First-principles data

formula, symmetry, case, theory, result, experiment
zinc-blende boron monophosphide, -, (001) plane strained biaxially by -3%, GGA-PBEsol, density ρ 3.149 g/cm3; average nearest-neighbor distance 1.928 angstrom; minimum distance from P to its nearest neighbors 1.928 angstrom; maximum distance from P to its first-shell neighbors 1.928 angstrom; ε_zz (z normal to the (001) plane) 1.399 %, "unstrained BP (cubic, F-43m): density = 2.97 g/cm³"
tetragonal NbSiC2, P-4m2, -, r²SCAN, density ρ 4.863 g/cm3; average nearest-neighbor distance 1.967 angstrom; a 3.209 angstrom; lattice parameter c 4.808 angstrom; mean Nb-site bond distance (CN = 4) 2.090 angstrom, -
VRuN, P4/nmm, -, GGA-PBEsol, density ρ 8.951 g/cm3; average nearest-neighbor distance 1.999 angstrom; a 2.818 angstrom; lattice parameter c 7.757 angstrom; mean V-site bond distance (CN = 5) 2.019 angstrom, -
cubic V-Cr compound V3Cr, Fm-3m, -, GGA-PBEsol, density ρ 6.860 g/cm3; average nearest-neighbor distance 2.525 angstrom; a 5.832 angstrom; mean V–neighbor distance (8 nearest neighbors) 2.525 angstrom; mean Cr–neighbor distance (8 nearest neighbors) 2.525 angstrom, -
tetragonal cadmium iridium silicide (CdIrSi3), I4mm, -, GGA-PBEsol, density ρ 7.974 g/cm3; average nearest-neighbor distance 2.509 angstrom; a 3.863 angstrom; lattice parameter c 10.86 angstrom; mean Cd-site bond distance (CN = 17) 3.206 angstrom, -
rock-salt carborundum, -, -, GGA-PBEsol, density ρ 4.060 g/cm3; average nearest-neighbor distance 2.016 angstrom; a 4.033 angstrom; closest interatomic contact involving silicon 2.016 angstrom, "SiC (hexagonal, P63mc): density = 3.2 g/cm³ (300 K)"
tetragonal Zr2CN, P4/mmm, -, GGA-PBEsol, density ρ 7.050 g/cm3; average nearest-neighbor distance 2.304 angstrom; mean C–neighbor distance (6 nearest neighbors) 2.307 angstrom; mean N–neighbor distance (6 nearest neighbors) 2.307 angstrom, -
zinc-blende ZnO, -, -2.4% [110] uniaxial strain, GGA-PBEsol, density ρ 5.775 g/cm3; average nearest-neighbor distance 1.967 angstrom; minimum distance from Zn to its nearest neighbors 1.967 angstrom; maximum distance from Zn to its first-shell neighbors 1.967 angstrom; mean transverse strain ε_trans 0.879 %, "unstrained ZnO (wurtzite, P63mc): density = 5.7 g/cm³ (300 K)"
trigonal mercury beryllium sulfide (HgBe2S3), P3m1, -, GGA-PBEsol, density ρ 5.001 g/cm3; average nearest-neighbor distance 2.146 angstrom; a 3.611 angstrom; lattice parameter c 9.257 angstrom; mean Be-site bond distance (CN = 4) 2.154 angstrom, -
AlNbRu2, P4/mmm, -, GGA-PBEsol, density ρ 9.304 g/cm3; average nearest-neighbor distance 2.643 angstrom; a 3.081 angstrom; lattice parameter c 6.054 angstrom; mean Al-site bond distance (CN = 8) 2.633 angstrom, -
tetragonal beryllium zinc sulfide (BeZnS2), P-4m2, -, GGA-PBEsol, density ρ 3.464 g/cm3; average nearest-neighbor distance 2.170 angstrom; mean Zn–neighbor distance (4 nearest neighbors) 2.297 angstrom; mean Be–neighbor distance (4 nearest neighbors) 2.128 angstrom, -
tetragonal Al3InN2As2, P-4m2, -, GGA-PBEsol, density ρ 4.724 g/cm3; average nearest-neighbor distance 2.163 angstrom; a 3.685 angstrom; lattice parameter c 9.674 angstrom; mean N-site bond distance (CN = 4) 2.005 angstrom, -
cubic Cs2PbCl6 (caesium hexachloroplumbate(IV)), Fm-3m, (001) plane strained biaxially by +1.2%, GGA-PBEsol, density ρ 3.978 g/cm3; average nearest-neighbor distance 2.794 angstrom; minimum distance from Cs to its nearest neighbors 3.686 angstrom; maximum distance from Cs to its first-shell neighbors 3.728 angstrom; ε_zz (z normal to the (001) plane) -1.161 %, -
cubic Rb4I3Cl, Pm-3m, -, GGA-PBEsol, density ρ 3.430 g/cm3; average nearest-neighbor distance 3.580 angstrom; a 7.160 angstrom; mean Cl–neighbor distance (6 nearest neighbors) 3.580 angstrom; mean I–neighbor distance (6 nearest neighbors) 3.580 angstrom, -
tetragonal magnesium mercury telluride (MgHg2Te3), I-4m2, -, GGA-PBEsol, density ρ 6.542 g/cm3; average nearest-neighbor distance 2.803 angstrom; a 4.616 angstrom; lattice parameter c 19.26 angstrom; mean Hg-site bond distance (CN = 4) 2.823 angstrom, -
tetragonal gallium aluminum antimonide (GaAlSb2), P-4m2, -, GGA-PBEsol, density ρ 4.874 g/cm3; average nearest-neighbor distance 2.657 angstrom; a 4.346 angstrom; lattice parameter c 6.138 angstrom; mean Sb-site bond distance (CN = 4) 2.660 angstrom, -